First-principles data

transition-state theory with Eckart tunneling on PBE0-D3(BJ)//ωB97X-D3(BJ) gives the homogeneous gas-phase silylation step RuOF4 + SiHCl3 → RuO(SiCl3)F3 + HF (remark: not checked against measurements) a log10 of the high-pressure-limit rate constant (cm³ molecule⁻¹ s⁻¹) at 100 °C of -32.2, a log10 of the high-pressure-limit rate constant (cm³ molecule⁻¹ s⁻¹) at 200 °C of -28.6, a log10 of the high-pressure-limit rate constant (cm³ molecule⁻¹ s⁻¹) at 300 °C of -26.2 and a log10 of the high-pressure-limit rate constant (cm³ molecule⁻¹ s⁻¹) at 400 °C of -24.4. HSE06-D3(BJ)//r²SCAN+rVV10 gives the reaction O-H* + SnMe(NMe2)3 → O-Sn(NMe2)3* + CH4 (first ligand exchange) on α-cristobalite SiO2(101) with a single-silanol surface concentration of 4.9 × 10¹⁴ cm⁻² (1.63 nm² surface cell) a theoretical E_gap (thin slab, incl. surface states, before reaction) of 7.75 eV, an energy of the slab's highest occupied state with respect to vacuum prior to reaction of -9.20 eV, an E_LUMO − E_vac of the slab before reaction of -1.44 eV, a theoretical thin-slab E_g at the TS including surface states of 4.14 eV, a theoretical E_LUMO − E_HOMO of the thin slab after the step (surface states counted, any volatile product removed) of 4.57 eV and a highest occupied level of the slab relative to the vacuum level after the reaction and removal of any gaseous product of -5.72 eV. r2SCAN gives the 36 Ga atoms in amorphous In-Ga-O with In:Ga = 1:1 (melt-quench model no. 6, without defects) (remark: such values missed their lab check; a learned potential made the glass) a ⁷¹Ga C_Q magnitude averaged over all sites of 17.6 MHz, an average magnitude of C_Q(⁷¹Ga) for the 17 Ga atoms bonded to 4 O of 16.9 MHz and an average magnitude of C_Q(⁷¹Ga) for the 17 Ga atoms bonded to 5 O of 18.0 MHz. r²SCAN molecular dynamics predicts that the recoil ejection of HfF from the surface of fluorinated monoclinic HfO2(-111) surface with 18.3 F atoms per nm² (E_kick = 22.25 eV away from the surface along its normal, on HfF as a whole incl. bridging ligands, single run, 4 Hf-O, 3 Hf-F and 1 F-Hf anchoring bonds, Hf 2.72 Å below the topmost atom, 1.31 nm² cell, 0 K) (remark: may be off, as the trajectory didn't conserve energy well) has an angle between the HfF2O velocity and the surface normal at the moment of escape of 24 °, a parallel kinetic energy E_∥ of HfF2O on clearing the surface of 0.35 eV, a rovibrational kinetic energy of HfF2O as it clears the surface of 1.09 eV, a kinetic energy E_k of the slab as the HfF2O comes free of the surface of 5.33 eV and a largest displacement of any substrate atom when the HfF2O fragment breaks free of the surface of 4.08 Å. PBEsol on rescaled r²SCAN geometries gives a freestanding 1.19-nm-thick (101)-oriented thin film of molybdenum silicide (MoSi2) (space group I4/mmm) (12-atomic-layer slab, Si-terminated on both sides, unrelaxed spacing of 0.99 Å to the subsurface Mo layer, ordered Cl adlayer of 7.4 atoms/nm² on the top surface) (remark: not checked against measurements; the adsorbed atoms are so close that they probably repel and overlap) an E_ads per Cl atom (vs. ½ Cl2, negative = exothermic, ZPE excluded) of -2.36 eV. TASK predicts that a V_O–Cl pair near the SiO2/GaN heterointerface on the polar faces (GaN(0001)/a-SiO2, Ga face, interface 1, distance 0.7 Å into a-SiO2) (remark: one site in one model; a metastable level in HSE06; the same calculation in HSE06 missed its lab check) has a (+1/0) charge transition level above the VBM of GaN of 2.62 eV. HSE06 predicts that the Zr_Al–Zr_Al pair in wurtzite AlN (charge +1, spin 1/2, about Cs symmetry, nucleus: Al with 4 N at 1.86 to 1.90 Å, 3.15 Å from the atom with the most spin, mean of 2 alike) (remark: the isotropic part lacks core polarization) has a smallest-magnitude principal component of A(²⁷Al) of 12.4 MHz, an intermediate-magnitude principal component of A(²⁷Al) of 12.6 MHz and a ²⁷Al principal hyperfine constant A_ii (largest in magnitude) of 14.8 MHz. HSE06 on r²SCAN geometries gives an H atom (of a hydroxyl; nearest O at 0.983 and 1.78 Å; its O has In at 2.27 Å (which has 6 O), In at 2.31 Å (4 O), In at 2.32 Å (6 O)) at interstitial H (charge -1; as a hydroxyl; nearest metals Zn at 2.4 Å, In at 2.6 Å, In at 2.7 Å, Zn at 2.8 Å and In at 2.9 Å) in amorphous In-Zn-O with In:Zn = 2:1 (remark: such values missed their lab check, which had only other elements; a learned potential made the glass; it may ionize in a larger cell; metals trap two of the electrons, and in HSE06 such forms are almost never as stable as charge +1; includes a lasting rearrangement of the glass) a C_Q (e²qQ/h) of ²H of 0.239 MHz and an electric field gradient asymmetry parameter of 0.06. DD-PBE0 on HSE06 geometries predicts that the Mg_Zr–Y_Zr pair in monoclinic O2Zr (space group P21/c) (charge 0, spin 1/2, about C1 symmetry, nucleus: Zr with 7 O at 2.11 to 2.28 Å, 3.12 Å from the atom with the most spin) (remark: the isotropic part lacks core polarization) has an axial hyperfine parameter b of ⁹¹Zr (defined by A∥ = a + 2b) of -0.50 MHz. r2SCAN gives a-In-Zn-O (In:Zn = 5:1) containing an F_i defect (site where it relaxes to a fluoride ion in the -1 charge state, d(F–In) = 2.16, 2.24, 2.27 Å, E_F = E_C, μ_F = ½E(F2)) (remark: a learned potential made the glass; not checked against measurements; one site in one model; includes a lasting rearrangement of the glass) an E_form, charge state -1 of -2.75 eV. PBEsol on HSE06 geometries predicts that Ga on Si's site next to interstitial H in 4H-SiC (space group P63mc) (4H polytype, charge -1, spin 1/2, on the quasi-cubic site of Si, about Cs symmetry, nucleus: C with 4 Si at 1.88 to 1.91 Å, 2.3 Å from the atom with the most spin) (remark: this charge is never the stable one) has a ¹³C isotropic hyperfine parameter a_iso of 17.6 MHz, a ¹³C anisotropic hyperfine parameter b (A∥ = a + 2b) of 3.84 MHz and an integrated spin magnetization in the atom's Voronoi volume of 0.037 electrons. r2SCAN gives Co substituting for Si at the (114)[1-10] symmetric tilt grain boundary in C11b WSi2 (most stable site, one solute atom per 0.82 nm²) (remark: may not be fully relaxed) a distance between the cobalt solute and its closest silicon neighbor of 2.18 Å, a distance between the cobalt solute and its closest tungsten neighbor of 2.56 Å, a net Bader charge of the Co solute of -0.74 e, a Hirshfeld spin moment of the Co solute of 0.00 μB and a cobalt solute atomic volume from Voronoi analysis of 12.1 Å3. r²SCAN on r²SCAN+rVV10 geometries gives a surface O atom (bonded to 3 Al; 3.2 Å below the adsorbate-free surface's top heavy atom) beside reacted MeOH (split into CH3O (on Al) and H (on O)) on bare amorphous Al2O3 (coverage 0.90 per nm²) (remark: one small patch, and a learned potential made the glass; other products may be lower) a Bader charge on O in the ground state of -1.68 e and a Bader atomic charge q(O) in the core-hole final state, hole charge counted of -0.97 e. HSE06 on r²SCAN geometries gives an O atom (bonded to 2 In and 2 Zn; 2.74 Å from the defect) at an O vacancy with one H 3.4 Å away (charge -1; as H on metal; the missing O was bonded to 2 In, 1 Ga and 1 Zn; the metals nearest to the vacant site are In at 1.9 Å, In at 1.9 Å, In at 2.5 Å, Zn at 2.5 Å and Ga at 3.3 Å) in amorphous In-Ga-Zn-O (In:Ga:Zn = 3:1:1) (remark: such values missed their lab check; a learned potential made the glass; metals trap two of the electrons, and in HSE06 such forms are almost never as stable as charge +1) a ¹⁷O quadrupolar coupling constant C_Q of 2.41 MHz. binary-encounter-Bethe (BEB) theory on G0W0 levels//ωB97X-D3(BJ) gives gaseous GeCl4(NHMe2) (name: tetrachloro(dimethylamine)germanium) (remark: this method missed its lab check) a σ_max (total electron-impact ionization) of 25.5 Å². ωB97M-V//ωB97X-D3(BJ) gives the gas-phase ligand transfer Ir(hfacac)(CO)2 + AlCl3 -> IrCl(CO)2 + Al(hfacac)Cl2 (hfac: hexafluoroacetylacetonate) (remark: not checked against measurements) a ΔH_rxn at 298 K of -18.1 kJ mol⁻¹, a free enthalpy of reaction Δ_rG at 100 °C and 1 bar of -25.4 kJ mol⁻¹, a free enthalpy of reaction Δ_rG at 200 °C and 1 bar of -27.0 kJ mol⁻¹, a free enthalpy of reaction Δ_rG at 300 °C and 1 bar of -28.6 kJ mol⁻¹ and a free enthalpy of reaction Δ_rG at 400 °C and 1 bar of -30.1 kJ mol⁻¹. HSE06 predicts that the Au_Si–H complex near the Si(001)/SiO2 interface (at a depth of 3.6 Å in the Si from interface 1) (remark: one site in one model) has a net spin magnetic moment in charge state +1 of 1 μB and a Hirshfeld spin population of the most spin-polarized atom, Si, charge state +1 of 0.23 μB. r²SCAN-D4//ωB97X-D3(BJ) gives the fragmentation of an isolated Cr(CO)5(PF3) molecule into Cr(CO)4(PF3)⁻ and CO upon electron attachment (remark: not checked against measurements) an E_th (thermochemical, 0 K) of -0.57 eV. optB88-vdW//rev-vdW-DF2 predicts that the reaction N2O* → NO* + N* on Ir(111) precovered with 1.9 (MeCp) per nm² (1.61 nm² cell) (remark: the same calculation in rev-vdW-DF2 missed its lab check on clean surfaces' barriers; the barrier may be too high, as the path starts above the reactants' lowest state) has an E_a from the adsorbed reactant of 0.65 eV, an activation energy of the reverse reaction from the separately adsorbed products of 1.60 eV and a transition-state energy referenced to the vapor-phase reactant of -0.26 eV. RPBE on rescaled PBEsol geometries predicts that an isolated [110] nanowire with a diameter of 0.87 nm, made of Co (space group Fm-3m) (14-atom repeat unit) (remark: a lower magnetic state may have been missed) has an electronic density of states at the Fermi energy, N(E_F) of 0.838 states/(eV atom). optB88-vdW//rev-vdW-DF2 predicts that the reaction Ru(cod)(CO)3* → Ru(CO)3* + cod* on Ru(0001) precovered with 10.1 H per nm² (1.59 nm² cell, cod: 1,5-cyclooctadiene) (remark: the same calculation in rev-vdW-DF2 missed its lab check on clean surfaces' barriers; the search may have missed a lower arrangement of the layer; only an estimate, as no saddle converged) has a transition-state energy referenced to the vapor-phase reactant of -0.73 eV and a coverage-induced shift of the transition-state energy from its clean-surface value, both relative to the gas phase of 0.99 eV. harmonic transition-state theory on optB88-vdW//rev-vdW-DF2 gives the reaction NH3* → NH2* + H* on Mo(321) precovered with 14.4 NH per nm² (1.11 nm² cell) (remark: the same calculation in rev-vdW-DF2 missed its lab check on clean surfaces' barriers; the search may have missed a lower arrangement of the layer) a log10 k_f(200 °C) in s⁻¹ of 8.1, a log10 k_f(300 °C) in s⁻¹ of 8.9, a log10 k_f(400 °C) in s⁻¹ of 9.4 and a log10 of the backward rate constant in site⁻¹ s⁻¹ at 300 °C and unit coverages of -2.9. ωB97M-V/SMD//B3LYP-D4 with 12 explicit outer waters gives aqueous [Ce(C2H3O2)2(H2O)6]²⁺ (bicapped square antiprismatic, singlet, ligand bound by 4 carboxyl O; ligand, in any protonation state: acetate) a sum of IAO charges on the outer-shell water molecules of 0.56 e. r²SCAN+rVV10 predicts that a Cl atom (bonded to Hf, and to Cu of the surface; one of 4 alike) of intact adsorbed HfCl4 on bare Cu(100) surface (0.99 nm⁻² coverage) has a chlorine–hafnium bond length of 2.45 Å, a bond length between adsorbate Cl and surface Cu of 2.42 Å and a vertical distance above the highest heavy atom of the adsorbate-free surface of 2.5 Å.